Calculated properties

r2SCAN+rVV10 shifted to the HSE06 gap gives monoclinic ThTlSe2Cl (space group No. 11) a long-wavelength index of refraction of 2.41, an electronic contribution to the dielectric constant of 5.82, a real refractive index (589 nm) of 2.60, a long-wavelength Δn of 0.230, a Δn at 589 nm of 0.314 and an Abbe number of 9.6.
r2SCAN shifted to the HSE06 gap predicts that La3Mo4O16F (space group P-1) has a long-wavelength index of refraction of 2.00, an electronic contribution to the dielectric constant of 3.98, a real refractive index (589 nm) of 2.04, a long-wavelength Δn of 0.072, a Δn at 589 nm of 0.078 and an Abbe number of 30.
r2SCAN+rVV10 shifted to the HSE06 gap gives monoclinic BaSeF (space group No. 12) a long-wavelength index of refraction of 2.02, an electronic contribution to the dielectric constant of 4.07, a real refractive index (589 nm) of 2.08, a long-wavelength Δn of 0.233, a Δn at 589 nm of 0.261 and an Abbe number of 20.
r2SCAN+rVV10 shifted to the HSE06 gap predicts that orthorhombic SnScCuTe3 (space group No. 63) has a long-wavelength index of refraction of 4.02, an electronic contribution to the dielectric constant of 16.1, a real refractive index (589 nm) of 5.63, a long-wavelength Δn of 0.271, a Δn at 589 nm of 0.736 and a lowest photon energy with direct absorption coefficient α_dir ≥ 1 μm⁻¹ of 1.44 eV.
r2SCAN shifted to the HSE06 gap gives KAtF2 (space group R-3m) a long-wavelength index of refraction of 1.65, an electronic contribution to the dielectric constant of 2.72, a real refractive index (589 nm) of 1.68, a long-wavelength Δn of 0.163, a Δn at 589 nm of 0.173 and a lowest photon energy with direct absorption coefficient α_dir ≥ 1 μm⁻¹ of 4.95 eV.
r2SCAN+rVV10 shifted to the HSE06 gap gives monoclinic AlSHSe (space group No. 8) a long-wavelength index of refraction of 2.14, an electronic contribution to the dielectric constant of 4.56, a real refractive index (589 nm) of 2.21, a long-wavelength Δn of 0.084, a Δn at 589 nm of 0.091 and an Abbe number of 21.
r2SCAN shifted to the HSE06 gap gives K3Zn2F7 (space group I4/mmm) a long-wavelength index of refraction of 1.45, an electronic contribution to the dielectric constant of 2.10, a real refractive index (589 nm) of 1.46, a long-wavelength Δn of 0.000, a Δn at 589 nm of 0.000 and an Abbe number of 98.
r2SCAN+rVV10 shifted to the HSE06 gap predicts that orthorhombic LaI2Br (space group No. 63) has a long-wavelength index of refraction of 2.18, an electronic contribution to the dielectric constant of 4.75, a real refractive index (589 nm) of 2.28, a long-wavelength Δn of 0.136, a Δn at 589 nm of 0.169 and an Abbe number of 16.